{"compound": "rhombohedral I₅NaRb₄", "space_group": "R-3m", "method": "r²SCAN+rVV10", "basal-plane hole effective mass [m0]": 5.8, "mh* (∥ c) [m0]": 32}